Computed values

Task: estimate the r2SCAN+U result for YCoO₃ [Pnma, no. 62] (remark: without LO-TO splitting).
Answer: top optical phonon 680 cm⁻¹

Q: What does r2SCAN+U give for Zn₂NiTeO₆ [C2/c, no. 15] (remark: without LO-TO splitting)?
A: The top optical phonon is 721 cm⁻¹.

Q: What does r²SCAN give for Hf₂TiN [Immm, no. 71] (remark: without LO-TO splitting)?
A: The top optical phonon is 631 cm⁻¹.

Task: estimate the r²SCAN result for Er₃NiAl₃Ge₂ [P6̄2m, no. 189] (remark: without LO-TO splitting).
Answer: top optical phonon 349 cm⁻¹

Task: estimate the r2SCAN+rVV10 result for V₂WSe₄S₂ [P3m1, no. 156] (remark: has imaginary modes; without LO-TO splitting).
Answer: top optical phonon 422 cm⁻¹

Q: What does r²SCAN give for YAu [Cmcm] (remark: without LO-TO splitting)?
A: The top optical phonon is 156 cm⁻¹.

Q: What does r²SCAN give for Sr₃TiRuO₇ [I4mm, no. 107] (remark: has imaginary modes; without LO-TO splitting)?
A: The top optical phonon is 681 cm⁻¹.

Q: What does r²SCAN give for spinel HgIn₂S₄ (remark: without LO-TO splitting)?
A: The top optical phonon is 351 cm⁻¹.